DFT results

Compound	Symmetry	Case	observed	Method	Remark	Result
Si3Ge2Sn	Cm	-	-	HSE06 hybrid DFT	-	calculated band gap Eg 0.66 eV
SC16 gallium arsenide	-	neutral antisite Ga on the As sublattice, 32-atom host supercell, Ga-rich regime	-	PET-MAD-S 1.6 (machine-learned potential)	-	formation energy 0.84 eV
orthorhombic nickel monoboride	Cmcm	(001) surface plane, film thickness 8.9 Å	bulk NiB (Cmcm): band gap 0 eV (metallic, no gap)	DFT (PBE)	-	calculated band gap Eg 0.00 eV
monoclinic ordered Hg₀.₁₂₅Zn₀.₈₇₅S	Pm	-	-	Stillinger-Weber (force field)	-	Voigt–Reuss–Hill shear modulus 24.77 GPa; E_Hill 67.51 GPa
SbP	Aem2	sheet, 1 layer	-	PBE+D3(BJ)	doubtful	ionisation energy 4.14 eV
MoReS2Se2	Cm	sheet, 2 layers	-	LDA+SOC	-	mean density of states in a window of roughly ±0.2 eV centred on EF 0.452 states/eV per atom
MnNiP	P-62m	neutral Ni vacancy, 27-atom cell, from the pure elements	-	PET-OMat-S (machine-learned potential)	-	formation energy 0.96 eV
monoclinic zinc indium telluride	C2	-	ZnIn2Te4 (β, chalcopyrite type): band gap 1.4 eV	HSEsol	-	calculated band gap Eg 1.56 eV
trigonal Ge₃Si₂C	P3m1	neutral vacancy on the C sublattice, 24 atoms/cell	-	DFT-LDA	-	mean density of states in a window of roughly ±0.4 eV centred on EF 0.205 states/eV per atom
cubic MnCoFe₄O₈	F4̄3m	-	-	DFT (PBEsol)	doubtful: it includes the strain energy of another functional's geometry	formation energy -1.17 eV/atom
beta-iron monoboride	Pnma	(001) surface plane, film thickness 6.0 Å	-	DFT (PBEsol)	-	mean density of states in a window of roughly ±0.2 eV centred on EF 0.627 states/eV per atom; near-EF spin polarization -46.12 %; maximum atom-resolved spin moment 1.999 Bohr magnetons
NbSnS4	P2/m	sheet, 4 layers	-	PBE+D3(BJ)	-	energy of cleavage 0.45 J/m^2
rhombohedral ordered Mg₀.₅Zn₀.₅Sn₀.₂₅Ge₀.₇₅O₃	R3	-	-	DFT (PBEsol)	doubtful	hole effective mass mh* harmonically averaged over directions 2.622 m_e
orthorhombic ordered GaP₀.₄As₀.₆	Imm2	-	-	DFT (PBEsol)	without LO-TO splitting	top zone-centre optical mode 364 1/cm
hexagonal Ru₃Ga	P6₃/mmc	(0001) surface plane, film thickness 8.6 Å	-	DFT (PBEsol)	-	mean density of states in a window of roughly ±0.2 eV centred on EF 1.368 states/eV per atom
monoclinic Ba₃CdFe₂O₆	C2/m	-	-	DFT (PBE)	-	maximum atom-resolved spin moment 3.045 Bohr magnetons